Q: What does r²SCAN+rVV10 give for Au2RbBr7 (C2)?
A: The average volume per atom is 34.2 Å3/atom.

Q: What does r²SCAN with spin-orbit coupling give for Ni3Th3Sb4 (I-43d)?
A: The valence-band-edge spin splitting calculated with r²SCAN is 2 meV, the conduction-band-edge spin splitting calculated with r²SCAN is 0.000 meV and the ΔE_valley (VBM, r2SCAN) is 2 meV.

Task: estimate the r2SCAN meta-GGA result for TaTiB4 (P6/mmm).
Answer: magnetic moment 0.00 μ_B/atom

Task: estimate the r2SCAN meta-GGA result for Bi2IrLu5 (I4/mcm).
Answer: average volume per atom 26.2 Å3/atom

Task: estimate the r2SCAN meta-GGA result for TiZnCu2S4 (I-42m).
Answer: ρ 4.06 g cm⁻³, decomposition energy (negative if stable) 37 meV/atom and cohesive energy Ec 4.12 eV per atom

Task: estimate the DFT (PBE) result for FeMn4Sb5 (Cmcm).
Answer: ΔHf 0.02 eV per atom

Task: estimate the r2SCAN meta-GGA result for AgCa (Cmcm).
Answer: ρ 4.58 g cm⁻³, decomposition energy (negative if stable) -31 meV/atom, cohesive energy Ec 2.78 eV per atom and N(EF) 0.62 per eV per atom

Q: What does r²SCAN+rVV10 give for Fe2CoS6 (Pnnm)?
A: The maximum local magnetic moment is 1.00 μ_B, the Js is 0.09 T, the absolute DOS spin polarization at EF is 100 % and the energy of the lowest non-ferromagnetic order relative to the ferromagnetic state is 21.7 meV per magnetic atom.